{"formula": "Zn₄Cd₂SOTe₄", "sg": "C2, No. 5", "xc": "GW (G₀W₀@PBE)", "calculated bandgap [eV]": 0.84}
{"formula": "BaGeP", "sg": "P6̄m2, No. 187", "xc": "PET-MAD-S 1.6 (machine-learned potential)", "lowest optical-branch frequency at the BZ center (negative for an imaginary mode) [cm⁻¹]": -111.3}
{"formula": "Ta4CoSi", "sg": "I422", "case": "+0.8% uniaxial strain along [110]", "xc": "PBEsol", "mean atomic volume [Å^3/atom]": 15.5}
{"formula": "AlInScN₃", "sg": "P3m1, No. 156", "xc": "PET-MAD-S 1.6 (machine-learned potential)", "isotropic shear modulus μ (Hill approximation) [GPa]": 134.5, "Hill Young's modulus E_H [GPa]": 334.4, "C11 [GPa]": 418.3, "C12 [GPa]": 139.3, "C13 [GPa]": 94.99, "C33 [GPa]": 462.0}
{"formula": "CuPtMg₂", "sg": "P4/mmm, No. 123", "xc": "PBEsol", "incompressibility [GPa]": 104}
{"formula": "AlAgSTe", "sg": "Cc, No. 9", "xc": "BEEF-vdW", "calculated bandgap [eV]": 1.42}
{"formula": "Sr7CaP4", "sg": "R3m", "xc": "HSE06+D3(BJ)", "incompressibility [GPa]": 20}
{"formula": "Ca₄Po₃Te", "sg": "Pm3̄m, No. 221", "case": "ε_biax = +1.2% in the (001) plane", "xc": "PET-MAD-S 1.6 (machine-learned potential)", "mean atomic volume [Å^3/atom]": 34.7}
{"formula": "BaSi2", "sg": "P63/mmc", "xc": "PBEsol", "mean density of states in a window of roughly ±0.4 eV centred on E_F [states/eV per atom]": 0.321, "unscreened plasma energy averaged over polarisation directions [eV]": 3.733, "ω_p (basal plane) [eV]": 3.814, "ω_p ∥ c [eV]": 3.566, "(ρλ)_avg over directions [10⁻¹⁶ Ω m²]": 23.45, "resistivity–mean free path product in the basal plane [10⁻¹⁶ Ω m²]": 23.15}
{"formula": "GaAg₂SrGe", "sg": "I4mm, No. 107", "xc": "MACE-MPA-0 (machine-learned potential)", "C44 [GPa]": 27.36, "VRH Poisson's ratio": 0.313, "speed of sound (longitudinal, polycrystalline) [km s⁻¹]": 3.599, "v_t (polycrystal) [km s⁻¹]": 1.878, "θ_D from elastic constants [K]": 221.9}
{"formula": "AlNaPH", "sg": "P6₃mc, No. 186", "xc": "HSE06", "formation enthalpy [eV per atom]": -0.55}
{"formula": "Nb₅Si", "sg": "Cmmm, No. 65", "xc": "LDA", "calculated bandgap [eV]": 0.00}
{"formula": "LaCaNaBr₆", "sg": "P3, No. 143", "xc": "PBEsol", "C33 [GPa]": 48.66, "C44 [GPa]": 21.63, "VRH Poisson's ratio": 0.313, "speed of sound (longitudinal, polycrystalline) [km s⁻¹]": 3.457, "v_t (polycrystal) [km s⁻¹]": 1.804, "θ_D from elastic constants [K]": 199.9}
{"formula": "dipotassium telluride", "sg": "P4/nmm, No. 129", "xc": "PBEsol", "calculated bandgap [eV]": 1.83}
{"formula": "GaCuPt₂", "sg": "Fm3̄m, No. 225", "xc": "PBEsol", "formation enthalpy [eV per atom]": -0.43}
{"formula": "NiPd₂Sc₃", "sg": "P4/mmm, No. 123", "case": "-3% uniaxial deformation along [110], cell otherwise fixed", "xc": "HSE06", "mean density of states in a window of roughly ±0.2 eV centred on E_F [states/eV per atom]": 0.475, "uniaxial stress (tension positive) [GPa]": -5.920}
{"formula": "RhPtZnGa", "sg": "Pmmm", "xc": "r2SCAN+D3(BJ)-ATM", "formation enthalpy [eV per atom]": -0.66}
{"formula": "ZnIrNb", "sg": "P6̄m2, No. 187", "xc": "HISS", "remark": "without LO-TO splitting", "highest optical phonon frequency at Γ [cm⁻¹]": 264}
{"formula": "PbCl2-type calcium difluoride", "xc": "WC", "formation enthalpy [eV per atom]": -4.21, "experiment": "CaF2 (fluorite, Fm-3m): formation enthalpy -1215 kJ/mol (298 K)"}
{"formula": "Cu5Sn2", "sg": "P4/mmm", "xc": "WC", "remark": "doubtful: it includes the strain energy of another functional's geometry", "formation enthalpy [eV per atom]": 0.16}
{"formula": "InCu₂", "sg": "Cmcm, No. 63", "case": "ε_biax = +1% in the (001) plane", "xc": "r²SCAN", "remark": "without LO-TO splitting", "highest optical phonon frequency at Γ [cm⁻¹]": 221}
{"formula": "MgCd2InPd6Si2", "sg": "R3m", "xc": "HSE03", "calculated bandgap [eV]": 0.00}
{"formula": "HgPbS₂", "sg": "Pmc2₁, No. 26", "xc": "LDA", "m_e* [m₀]": 0.50}
{"formula": "AuTa", "sg": "P4/nmm, No. 129", "xc": "PBEsol", "resistivity–mean free path product in the basal plane [10⁻¹⁶ Ω m²]": 7.909, "bulk resistivity × MFP, c direction [10⁻¹⁶ Ω m²]": 17.64}